1T-TiTe2 [P-3m1]
functional: MACE-MPA-0 (machine-learned potential)
remark: doubtful: it includes the strain energy of another functional's geometry
formation energy: -0.7 eV/atom
measured: formation enthalpy -50.9 kcal/mol

Li2ZnSiGeO6 [P2]
functional: PBE+D3
formation energy: -2.0 eV/atom